DFT results

With HSE, we obtain for Be2HgZnSeTe3 (Pmm2) an enthalpy of mixing ΔH$_{mix}$ from the Pmm2 end members Hg$_3$ZnSeTe$_3$ and Be$_3$ZnSeTe$_3$ of 25.39 meV per atom.